First-principles data

1. Co$_{2}$Ag$_{2}$Si$_{3}$Ge (Pm): DFT (PBEsol) (remark: doubtful: the cell and its end members may not have kept one structure) mixing energy relative to CoAgSi$_{2}$ and CoAgGe$_{2}$ in the Pmc21 structure -3.192 meV atom⁻¹
2. CoAgSiGe (Pmc2$_{1}$): LDA (VWN) (remark: doubtful: it includes the strain energy of another functional's geometry) mixing energy relative to CoAgSi$_{2}$ and CoAgGe$_{2}$ in the Pmc21 structure -7.318 meV atom⁻¹